Crystal  Symmetry  Functional  DOS within ~0.4 eV of EF [states/eV per atom]
tetragonal Ag2CuAl  P4mm  optPBE-vdW  0.254